Simulation summary

## orthorhombic CsKCdSn [Amm2], neutral point defect K_{i}, vs. pure elements, 32 atoms/cell
PBEsol results
formation energy E_f: 0.67 eV

## tetragonal Sc2ZrPd [P4/mmm], neutral point defect Pd_{Zr}, vs. pure elements, 32 atoms/cell
PBEsol results
formation energy E_f: -1.07 eV

## rhombohedral Ta4MoSSe9 [R3m], neutral point defect S_{Se} (site 1 of 9), vs. pure elements, 45 atoms/cell
HSE06+D3(BJ) results
remark: doubtful: it includes the strain energy of another functional's geometry
formation energy E_f: -0.44 eV

## rhombohedral Sn3P4 [R-3m], neutral point defect P_{Sn} (3-fold site), 28-site supercell, μ_Sn at the Sn-rich limit
PBEsol results
formation energy E_f: 0.65 eV